First-principles data

optB88-vdW//rev-vdW-DF2 predicts that adsorbed AlClF on Al-terminated Al3Ta(110) (remark: the same calculation in rev-vdW-DF2 missed its lab check) has a formation energy relative to Al(s), HCl(g), HF(g) and H2(g) of -3.66 eV.